Co4GaSe8 [I-4m2, no. 119], substitutional tellurium on the selenium site (4-fold site), 1 in 16
functional: optPBE-vdW
remark: doubtful: it includes the strain energy of another functional's geometry
energy of substitution: 0.51 eV

In4TeS3 [Pm], Sb substituting for Te, 1 in 4
functional: r2SCAN meta-GGA
energy of substitution: 1.61 eV